Simulation summary

When the reaction SiH3Cl → SiH3* + Cl* (with one of the surface's OH pulled off it and onto the Si in the product's settled form, so that the unit has no bond to the surface) on amorphous Al2O3 with 7.2 OH per 100 Å² of surface (surface cell area 1.11 nm²) is calculated with rev-vdW-DF2//r2SCAN+rVV10 (remark: r2SCAN+rVV10 missed its lab check on barriers; a lower path may exist; includes a surface proton's move; one patch of a glass that a learned potential made; the slab has a lower form), the reaction barrier from the adsorbed state is 1.21 eV.
When the reaction MoCl5 → MoCl4* + Cl* at a full inhibitor layer of (dimethylamino)dimethyl(octyl)silane (bound by SiMe2(nOct)(NMe2) → SiC12H28N* + ½ H2; 2.6 per nm²) on clean (110) surface of molybdenum (A = 1.54 nm², P = 10 Pa) is calculated with transition-state theory on r2SCAN+rVV10 (remark: not checked against measurements; a product has no bond to the surface, and might desorb; each molecule is taken to wait as the bound ion; from a constrained structure, not a true saddle; the adsorbed precursor is ionized, so this holds only at about one per cell; the product can fall back, so it assumes a further step that takes 1 s; with estimated vibrations), the lg(r_net / s⁻¹) per site, competing pathways excluded, T = 250 °C is -0.5, the lg(r_net / s⁻¹) per site, competing pathways excluded, T = 400 °C is 2.1 and the lg(r_net / s⁻¹) per site, competing pathways excluded, T = 550 °C is 2.0.
When the reaction C2F3O2* + H2 → CF3COOH + H* at a full inhibitor layer of CF3COOH (bound by CF3COOH → C2O2F3* + ½ H2; 6.3 per nm²) on clean (0001) surface of ruthenium (A = 1.57 nm², P = 10 Pa) is calculated with transition-state theory on r2SCAN+rVV10 (remark: this method missed its lab check on layers' densities and losses), the log10(k_des/s⁻¹) of the gaseous product at 250 °C is 12.7 and the log10 of the reactive uptake coefficient at 250 °C is -5.8.
We ran transition-state theory on r2SCAN+rVV10 on the reaction [C4H9S]* + AlCl3 → Cl* + [C4H9S]AlCl2* at a full inhibitor layer of butanethiol (bound by BuSH → C4H9S* + ½ H2; 6.1 per nm²), less one molecule per cell, on clean (110) surface of tungsten (A = 1.48 nm², P = 10 Pa) (remark: not checked against measurements; from a constrained structure, not a true saddle; the reference layer relaxed to a lower form; the top may be a constrained point on the way into the layer; with estimated vibrations) and found that its Arrhenius activation energy referenced to the adsorbed state at 250 °C is 0.53 eV, its log10 of the forward prefactor in s⁻¹ at 250 °C, with the adsorbed state as the initial state is 12.1, its log10 of the first-order rate constant for reaction of the adsorbed species, in s⁻¹, at 250 °C is 7.0 and its log10 of the reactive uptake coefficient at 250 °C is -5.1.